formula & symmetry & theory & n⊥c (λ = 589 nm) & RI at 589 nm (along c) \\
\hline
trigonal RbSrBiBr6 & P-31c & r2SCAN shifted to the HSE06 gap with spin–orbit coupling & 2.01 & 1.99 \\